| Crystal | Symmetry | Method | Remark | E_f [eV atom⁻¹] |
|---|---|---|---|---|
| Pb₂SBr₂ | Cmcm | MACE-MPA-0 (machine-learned potential) | doubtful: it includes the strain energy of another functional's geometry | -0.86 |
| CaLaCuGa | F-43m | GGA-PBEsol | - | -0.30 |
| In6TaVO8 | Pmm2 | SCAN | doubtful: it includes the strain energy of another functional's geometry | -1.72 |
| RuIrCo₃ | Imm2 | GGA-PBEsol | - | 0.09 |
| HfV₃C₄ | R-3m | BLYP | doubtful: it includes the strain energy of another functional's geometry | -0.61 |
| Ni₃In₂ | P6₃/mmc | r2SCAN+rVV10 | doubtful: it includes the strain energy of another functional's geometry | -0.16 |
| LaRhGa3 | I4mm | r²SCAN | - | -0.77 |
| CaMgAg₂Au₃ | C2 | GGA-PBEsol | - | -0.45 |
| Na₂ZnPH | P2₁/m | DFT-LDA | doubtful: it includes the strain energy of another functional's geometry | -0.36 |
| MgFe₄Sn₆ | I-42m | BEEF-vdW | doubtful: it includes the strain energy of another functional's geometry | 0.08 |
| CuAgHgSnS2Se2 | P1 | PET-OMAD-S (machine-learned potential) | - | -0.25 |
| In₂AlAs₃ | C222₁ | r²SCAN | doubtful: it includes the strain energy of another functional's geometry | -0.47 |